DFT results

transition-state theory on PBEsol with r2SCAN+rVV10's prefactor gives an individual Pd adatom at the Ir(111) B-step with triangular microfacets (remark: the same calculation in r2SCAN+rVV10 missed its lab check on barriers) a k_hop,down per path (T = 25 °C) of 980 s⁻¹, a k_hop,down per path (T = 100 °C) of 71000 s⁻¹, a k_hop,down per path (T = 250 °C) of 9.3e+06 s⁻¹ and a k_hop,down per path (T = 400 °C) of 1.4e+08 s⁻¹.
LAK on r2SCAN geometries gives GaP (F-43m) with C on 1.56% of the P sites (3.9×10²⁰ cm⁻³) (periodic array of neutral dopants, at the undoped r2SCAN lattice, no spin-orbit coupling) (remark: not checked against measurements) a doping-induced valence band edge shift (aligned at the host cores) of 0.030 eV, an unfolded spectral weight of the valence band maximum of 99 %, a VBM weight on C of 1.5 %, a change in CBM energy due to doping, with the host atom cores as reference of 0.027 eV, a remaining spectral weight at the bottom of the conduction band of 99 % and a C character of the CBM of 0.2 %.
HSE06 (partly with r2SCAN force constants) + T-matrix and Boltzmann transport gives a carbon atom occupying an oxygen lattice site in β-gallium oxide (threefold O site with two tetrahedral Ga neighbors, charge -1, 1 unpaired electron(s), no free-carrier scattering, 1×10²⁰ cm⁻³, direction-averaged) (remark: the same calculation in r2SCAN missed its lab check on dopants that give free carriers; the defect's scattering is probably a little low; leaves out scattering by the defect's spin or reorientation; probably a little high, from the phonon mesh) a phonon thermal conductivity degradation (T = 300 K) of 5.5 % and a Δ(1/κ) at 300 K of 3.6 m K/kW.
HSE06-D3(BJ)//r2SCAN+rVV10 predicts that the reaction Hf* + 4 F* + 2 THF(g) → Hf vacancy + HfF4(THF)2(g) at a top Hf atom (originally bonded to 6 F; already out on the surface, 6.3 Å from its lattice site) on fluorinated monoclinic HfO2(-111), with 18.3 F per nm² (in a rebuilt form of the surface, 1.31 nm² cell) (remark: not checked against measurements; the surface has many rebuilt forms, and lower ones may exist; the surface is metastable, as it has a lower form) has an overall energy of reaction per atom etched of 0.67 eV.
r2SCAN+rVV10 predicts that the reaction Si-H* + PCl3 → Si-PCl2* + HCl (ligand exchange on a hydrogen-ended surface) on H-saturated Si(100)-2×1 (two H per dimer, one on each Si) (calculated in a cell of 1.18 square nanometers) (remark: not checked against measurements; a lower path may exist) has a ΔE‡ relative to the adsorbed reactants of 1.87 eV, a transition state energy ETS referenced to the non-interacting reactants of 1.54 eV, a reverse barrier from the adsorbed products of 1.84 eV and a largest energy rise from any state to any later state along the reaction coordinate, including product desorption of 1.87 eV.
HSE06-D3(BJ)//r2SCAN+rVV10 predicts that the etch step (*O)3SiF + HF(g) + iPrOH(g) → (*O)2SiF2 + *OH + CH3(CH(CH3)(OH))(g) (HF breaking the Si-O back bond, with iPrOH as the proton's relay) on OH-functionalized amorphous SiO2 at 4.1 OH/nm² (fourfold-coordinated Si, initially 1.58 Å from F and 1.60/1.61/1.63 Å from its O neighbors, 1.61 Å bond dissociates, 1.45 nm² simulation cell) (remark: not checked against measurements; one patch of a glass that a learned potential made; one site of one small amorphous model; the reference surface relaxed to a lower form; the surface is metastable, as it has a lower form) has a total binding energy of the two coadsorbed reactants relative to the free molecules and surface (negative if bound) of -1.47 eV.
optB88-vdW//rev-vdW-DF2 gives the reaction Ni(CH3NC(CH3)NCH2)(Me-amd)* → Ni(Me-amd)* + CH3NC(CH3)NCH2* on Al-terminated Ni2Al3(10-11) (Me-amd: N,N'-dimethylacetamidinate) (remark: the same calculation in rev-vdW-DF2 missed its lab check) an activation energy (Ea) relative to the adsorbed reactant state of 0.89 eV.
LDA on r2SCAN+rVV10 geometries gives a short-circuited IrO2(100)/Hf0.5Zr0.5O2(001)/IrO2(100) capacitor with a polar Pca2_1 film and O-terminated electrodes (8 cation planes thick, ordered alloy, rutile IrO2 strained to fit the film, abrupt single-domain model, polarization counted from cubic fluorite, with 1/2 O added and 1/2 H added for each outermost cation at its top interface, polarized toward the top interface) (remark: not checked against measurements; sensitive to spin; the reference film became distorted at an interface) a shift in the top-electrode electron injection barrier, referenced to the stoichiometric interface of 1.80 eV.
r²SCAN predicts that an extra Rh atom in amorphous GeS2 (charge +3, Fermi level at mid-gap, mean over cells' lowest sites) (remark: not checked against measurements; a learned potential made the glass; the guest binds to a flaw of the glass in some cells; charge or spin leaves the guest in some cells; an electronic state is unsure; the glass settled further in some cells) has a heat of solution relative to bulk Rh of 2.91 eV and a dissolution energy with respect to a free Rh atom of -2.50 eV.
BEEF-vdW on rev-vdW-DF2 geometries gives an ordered monolayer of the sulfonic acid C6H6O3S (R-SO3H → RSO3* + H*, R = phenyl, H* on a surface anion) on bare hexagonal La2O3(0001) (remark: this kind of calculation missed its lab check; at one density or more, includes a rearrangement of the surface) a SAM packing density with the lowest energy per adsorbate (2.99 vs 3.74 vs 4.99) of 2.99 molecules/nm².
GGA-PBEsol predicts that the band of the bend of NH bonded to two Si (mixed with the torsion of OH bonded to Si; the lower in wavenumber of 2 such; one mode per cell) at the reacting site before the step O-H* + SiMe3(NMe2) → O-SiMe3* + HNMe2 on β-Si3N4(0001) functionalized with OH at 6.0/nm² and NH at 6.0/nm² (cell covering 1.5 square nanometres) (remark: not checked against measurements; rough, from few k-points) has an IR intensity per cell summed over both in-plane directions of 38 km/mol.
GGA-PBEsol gives Pt diffusion along the coincidence interface of Cu(111) with β-Si3N4(0001) (matched at 9:1 surface cells, rotated by 0°, Si3N4 strained by -0.3% and -0.3%) (remark: the same calculation in r2SCAN missed its lab check; an idealized interface) a Q along [-101] (formation + migration) of 2.13 eV and a Q along [1-21] (formation + migration) of 2.13 eV.
r²SCAN predicts that hcp Ru (10-12)[1-210] symmetric tilt grain boundary containing V (substituted for Ru where the boundary is most open, one solute atom per 0.69 nm² of grain boundary) (remark: this method missed its lab check) has a segregation energy relative to a substitutional site in bulk Ru (negative = favorable segregation) of -0.05 eV.
RPBE ΔSCF on r2SCAN+rVV10 geometries predicts that a Ti atom (bonded to 4 Br, and to 4 Mo of the surface) of intact adsorbed TiBr4 on clean Mo(110) surface (surface concentration Γ = 0.89 nm⁻²) (remark: its lab check passed, but had no case like this; partly dissociated, with a bond stretched by over 18%; its calibration, in a metal, may not carry over; at best metastable, as a reacted form is lower; less sure for a transition metal in a compound) has an EB(Ti 2p3/2) (EF = 0, calibrated to one experimental line) of 453.94 eV.
RPBE + defect scattering theory gives the vacancy–carbon complex (V_Ni–C_i) in Al3Ni intermetallic in Pnma (remark: not checked against measurements; a host atom left its site as it relaxed; another form has nearly the same energy) an orientationally averaged specific residual resistivity (dilute limit) of 44.4 μΩ cm per at.%.
r²SCAN predicts that an O atom (bonded to 1 In and 2 Ga; 3.95 Å from the defect) at interstitial H (charge -1; as a hydroxyl; nearest metals In at 2.5 Å, In at 2.5 Å, In at 2.5 Å, Ga at 2.9 Å and Ga at 3.1 Å) in amorphous In-Ga-O with In:Ga = 1:2 (remark: such values missed their lab check; a learned potential made the glass; metals trap two of the electrons, and in HSE06 such forms are almost never as stable as charge +1; includes a lasting rearrangement of the glass) has a C_Q(¹⁷O) of 4.16 MHz and a ηQ of 0.89.
r2SCAN on HSE06 geometries gives the hydrogen–nitrogen complex (H_i–N_O) in magnesium oxide (charge +1, spin 1/2, about Cs symmetry, nucleus: Mg with 1 H at 1.94 Å, 5 O at 1.96 to 2.14 Å and 1 N at 2.29 Å, 2.29 Å from the atom with the most spin, mean of 2 alike) a ²⁵Mg quadrupolar coupling constant CQ of 2.37 MHz and a spin density integrated over the atom's Voronoi cell of 0.004 electrons.
r2SCAN with semicore states predicts that a Zn atom (bonded to 4 O at 1.96 to 2.04 Å) in amorphous Ga-Zn-O with Ga:Zn = 1:2 (pristine structure from quench run 5) (remark: such values missed their lab check; a learned potential made the glass) has a C_Q(⁶⁷Zn) of 23.8 MHz.
HSE gives O interstitial near the interface of SiO2 and Si0.5Ge0.5(001) strained to Si (on the a-SiO2 side, 0.3 Å from interface 1, bonds to Si: 2 at charge 0, 2 at charge -2) (remark: one site in one model; its rebonding leaves an atom further out short of a bond) a total spin magnetization in charge state -1 of 1 Bohr magnetons, an O–Si bond length, the shortest bond of the O atom, in charge state -1 of 1.605 Å, an intrinsic atomic orbital (IAO) partial charge of O in charge state -1 of -0.92 e and a largest Hirshfeld atomic magnetic moment, on Si, in charge state -1 of 0.49 Bohr magnetons.
r2SCAN+rVV10 on rev-vdW-DF2 geometries predicts that an ordered monolayer of the thiol C2H6S (R-SH → RS* + ½ H2, R = ethyl) on bare Rh(111) surface (remark: this kind of calculation missed its lab check) has a SAM packing density with the lowest energy per adsorbate (4.02 vs 4.6 vs 5.36) of 4.02 molecules/nm².
GGA-PBEsol predicts that Co substituting for Si at the (114)[1-10] symmetric tilt grain boundary in C11b WSi2 (one solute atom per 0.82 nm²) (remark: not checked against measurements; the fracture surfaces are metastable) has a change in Griffith work of interfacial separation per solute atom (Rice-Wang, negative if embrittling), solute kept at the site where cleavage finds it of 1.97 eV.
RPBE on r2SCAN+rVV10 geometries gives one Sr atom on a free-standing 1H-MoTe2 monolayer with a top-bottom Te vacancy pair at the closest possible separation (remark: the same calculation in r2SCAN+rVV10 missed its lab check) a −ΔE_ads at the most stable site, relative to the free atom of 2.60 eV, an energy of the transition state for crossing the sheet, with the free atom as zero of -0.64 eV, a relative energy of the deepest site (zero: adatom on pristine sheet) of -2.18 eV and an energy of the penetration transition state referenced to the adatom on the pristine sheet of -0.22 eV.
HSE predicts that oxygen on the nitrogen site near the SiO2/Si3N4 interface (2.4 Å into the amorphous Si3N4 from interface 2, at a site bonded to 3 Si, Fermi level at the VBM of amorphous Si3N4, against O2 molecules and N2 molecules) (remark: one site in one model; not checked against measurements) has a defect formation energy E_f for q = +1 of -3.33 eV.
r2SCAN on HSE06 geometries gives a platinum atom occupying a silicon lattice site in 4H-silicon carbide (4H polytype, charge 0, spin 1, on the hexagonal site of Si, about Cs symmetry, nucleus: C with 4 Si at 1.88 to 1.89 Å, 4.76 Å from the atom with the most spin, mean of 4 alike) (remark: the ground state is unsure; in a test radical the isotropic part was over 25% off the all-electron value) a carbon-13 contact hyperfine coupling of 8.03 MHz and a b(¹³C) (where A∥ = a + 2b) of 1.19 MHz.